Computed values

Q: What does r2SCAN meta-GGA give for CsCl-type MgRh in Pm-3m?
A: The theoretical band gap Eg is 0.00 eV.

Task: estimate the r2SCAN meta-GGA result for a (111)-oriented ZrMnPt6 surface in P4/mmm.
Answer: E_vac − EF 4.81 eV

Task: estimate the r2SCAN+U result for Na2Cu5Si4O14 in P-1.
Answer: net magnetic moment μ 0.00 Bohr magnetons per atom

Q: What does r2SCAN meta-GGA give for CaHgZn2S4 in I-42m?
A: The mean atomic volume is 23.5 Å³ per atom.

Q: What does r2SCAN meta-GGA give for BaCo2Ge2 in I4/mmm?
A: The net magnetic moment μ is 0.00 Bohr magnetons per atom.

Q: What does diffusion Monte Carlo on cohesion (with LDA's fixed nodes) give for Ba(BrO3)2 in C2/c?
A: The DMC cohesive energy is 3.01 eV per atom.

Task: estimate the r2SCAN+rVV10 result for InAlTe3 in Cm.
Answer: mean atomic volume 33.9 Å³ per atom

Task: estimate the r2SCAN meta-GGA result for cubic KAlO2.
Answer: shear modulus μ 41 GPa and tensile modulus 108 GPa

Q: What does r2SCAN+U give for K4CoMo3O12 in P-1?
A: The theoretical band gap Eg is 3.42 eV.

Task: estimate the the RPA on formation and cohesion (on r2SCAN's orbitals) result for Fe2Co3Si in P-3m1.
Answer: RPA atomization energy per atom 4.47 eV per atom

Q: What does r2SCAN meta-GGA give for Ti2VC3 in Immm?
A: The mean atomic volume is 9.7 Å³ per atom.

Q: What does r2SCAN+DMFT at 600 K, paramagnetic give for Ti2VO4 in Fdd2 (double counting: following, kelvin: 600)?
A: The Eg (DMFT, paramagnetic) is 0.0 eV, the maximum single-axis long-lived local moment of the paramagnetic phase from DMFT is 2.19 μ_B and the maximum DMFT instantaneous local moment √⟨m_z²⟩ is 2.49 μ_B.